formula; symmetry; case; method; mean nearest-neighbour (NN) spacing [angstrom]; z_max − z_min of the slab's atomic positions [angstrom]; min. internuclear distance [angstrom]
(001)-oriented MnP-type NiSi surface; -; film thickness 11.2 Å; PBE; 2.282; 9.788; 2.255
(110)-oriented CoFe2Ni surface; P4/mmm; film thickness 8.1 Å; PBEsol; 2.374; 6.289; 2.351